DFT results

Sr₂Rh₃AgSb₄ in P-4m2 | HSE | density of states within about 0.4 eV of the Fermi level 0.406 states/eV per atom | shear modulus (Hill average) 26.98 GPa | Young's modulus (Hill average) 73.77 GPa | elastic constant C11 144.4 GPa | elastic constant C12 50.82 GPa | elastic constant C13 77.73 GPa
Hf5ZrVN7 in R3m | GGA-PBEsol (remark: not the ground state; doubtful) | energy of formation -1.76 eV per atom
Y₂GaSi₂, (100)-cut slab, about 8 Å thick (on the ordered crystal's own axes) | HISS | calculated band gap 0.00 eV
Mg5PbGe6O18 in P1, close pair | GGA-PBEsol | calculated widest gap near the Fermi level 1.907 eV | calculated gap between filled and empty levels 1.907 eV